Simulation summary

According to r²SCAN+rVV10, TaSe<sub>4</sub> [C2/c, monoclinic] has a formation enthalpy of -0.57 eV per atom.

At the r2SCAN level, VCo [Cmmm, orthorhombic] (without spin polarization) shows a formation enthalpy of -0.01 eV per atom.

At the r²SCAN+rVV10 level, Cd2Ge2SbP3 [C2] shows a formation enthalpy of -0.08 eV per atom.

According to r2SCAN, ilmenite-type CuVO<sub>3</sub> [R-3, rhombohedral] has a formation enthalpy of -1.93 eV per atom.

At the r²SCAN+rVV10 level, Sc6Te2Se [C2/m] shows a formation enthalpy of -1.02 eV per atom.

At the r²SCAN+rVV10 level, palladium diacetate [P2<sub>1</sub>/m, monoclinic] shows a formation enthalpy of -0.59 eV per atom.

At the HSEsol level, Eu<sub>2</sub>Si [Pnma, orthorhombic] shows a formation enthalpy of -0.48 eV per atom.

At the PBEsol level, Ca<sub>3</sub>Au<sub>3</sub>In [Pnma, orthorhombic] shows a formation enthalpy of -0.75 eV per atom.

According to r2SCAN, ordered Cd<sub>0.5</sub>Zn<sub>0.5</sub>GeSb<sub>2</sub> [I-4, tetragonal] has a formation enthalpy of -0.03 eV per atom.

According to r²SCAN+rVV10, Y4AgTe [P21/m] has a formation enthalpy of -0.61 eV per atom.

According to r2SCAN, Ca<sub>2</sub>PN<sub>3</sub> [Cmc2<sub>1</sub>, orthorhombic] has a formation enthalpy of -1.23 eV per atom.

At the r2SCAN level, germanium disulphide [I-42d, tetragonal] shows a formation enthalpy of -0.39 eV per atom. Experiment gives GeS2 (phase not stated) a formation enthalpy of -125.4 kJ/mol (298 K).

According to r2SCAN, Sc<sub>3</sub>Mg<sub>2</sub>Os [P-3m1, trigonal] has a formation enthalpy of -0.19 eV per atom.

According to revTPSS, Sc<sub>5</sub>TiN<sub>6</sub> [C2/m, monoclinic] has a formation enthalpy of -2.02 eV per atom.

At the r²SCAN+rVV10 level, NbHTe2 [R3m] shows a formation enthalpy of -0.56 eV per atom.

According to r2SCAN, In<sub>2</sub>Se<sub>2</sub>S [Cc, monoclinic] has a formation enthalpy of -0.69 eV per atom.